MACE-MPA-0+D3(BJ) (machine-learned potential) predicts that AlInO6Sc2 (space group R3, No. 146) (R3 order with 46% unlike pairs) has a relative energy vs. the R3 ordering with 54% heteroatomic pairs of 14.70 meV atom⁻¹.